BaSr2Fe2Si4O14 (space group C2) | r²SCAN | calculated band gap: 1.04 eV
GaF3 (gallium trifluoride) (space group R-3m, no. 166) | GLLB-SC | calculated band gap: 8.11 eV; vs expt.: GaF3 (rhombohedral, R-3c): band gap 9.6 eV
MgPb4Se5 (magnesium lead selenide) (space group C2/m, no. 12), (100)-oriented surface, 18.3 Å thick layer | r²SCAN | calculated band gap: 1.15 eV
SnMoSe3Te (space group Pm, no. 6), two-dimensional structure, 1L | MVS | calculated band gap: 0.00 eV
Fe3CoNi intermetallic (space group P4mm, no. 99), (110)-oriented surface, 5.2 Å thick layer | HISS | calculated band gap: 0.00 eV
Fe4Pt3Pd2 (space group C2/m), (100) surface, 8.0 Å film | vdW-DF-cx | calculated band gap: 0.00 eV
TiP2O6F2 (space group P-3, no. 147), two-dimensional structure, 1L | HSEsol | calculated band gap: 4.94 eV
Rh3Ni (space group Fmmm) | HSEsol | calculated band gap: 0.00 eV
Nb6FeRu intermetallic (space group Pm-3, no. 200) | OFR2 | calculated band gap: 0.00 eV
Hf2N2Se (space group P63/mmc, no. 194), (11-20)-oriented surface, 5.4 Å thick layer | r²SCAN | calculated band gap: 1.56 eV
Ir4CoAl5 intermetallic (space group P4/mmm, no. 123), (110)-oriented surface, 8.4 Å thick layer | HSE12s | calculated band gap: 0.00 eV
Y5AuSe4 (yttrium gold selenide) (space group I4/m, no. 87), (100)-oriented surface, 13.6 Å thick layer | GGA-PBEsol | calculated band gap: 0.00 eV